First-principles data

Q: What does LDA give for GePbSi10 (Cm)?
A: The calculated bandgap energy is 0.00 eV.

Task: estimate the PBE result for AsLaLi3P (P3m1).
Answer: mean atomic volume 18.5 Å³ per atom